DFT results

Sr4ZnO5 in I4/mmm by MACE-MPA-0 (machine-learned potential) -> formation energy -2.49 eV per atom
cubic RhCr₃ in Pm3̄m by RPA@r2SCAN -> formation energy 0.12 eV per atom
Ga4PAs2Sb in R3m by PET-OMAD-S (machine-learned potential) -> formation energy -0.25 eV per atom
monoclinic In₃PAsSb in Cm by rVV10 (remark: doubtful: it includes the strain energy of another functional's geometry) -> formation energy -0.11 eV per atom
tetragonal HfCaN₂ in I4̄2d by MACE-MPA-0+D3(BJ) (machine-learned potential) (remark: doubtful: it relaxed to a cell whose proportions differ from the given one's by over 8%) -> formation energy -1.60 eV per atom
Mg2SiGeO6 in C2/m by r2SCAN+D3(BJ)-ATM (remark: doubtful: it includes the strain energy of another functional's geometry) -> formation energy -2.56 eV per atom
rhombohedral Al₅Ga₂N₇ in R3m by AM05 (remark: doubtful: it includes the strain energy of another functional's geometry) -> formation energy -1.26 eV per atom
orthorhombic MgBaS₂ in Pnma by PBEsol+D3 (remark: doubtful: it includes the strain energy of another functional's geometry) -> formation energy -1.94 eV per atom
Zn2SbBr in I-42d by r2SCAN+rVV10 -> formation energy -0.40 eV per atom
monoclinic CdLi₂GeSe₂Te₂ in C2 by SevenNet-l3i5 (machine-learned potential) -> formation energy -0.65 eV per atom
rhombohedral Ti₂Si₃C₅ in R3m by PET-OMAD-S (machine-learned potential) -> formation energy -0.15 eV per atom
orthorhombic Fe₃Ru₃Ti₂HfGe₃ in Imm2 by AM05 (remark: doubtful: it includes the strain energy of another functional's geometry) -> formation energy -0.59 eV per atom
rhombohedral AuYSTe in R3̄m by r2SCAN+D3(BJ) -> formation energy -1.29 eV per atom
NaRhS2 in R-3m by RPA@r2SCAN -> formation energy -0.97 eV per atom
Y5Si2O12 in C2/m by HSE06 -> formation energy -3.30 eV per atom
orthorhombic Hg₂Cd₂S₃Se in Amm2 by PET-MAD-S 1.6 (machine-learned potential) -> formation energy -0.52 eV per atom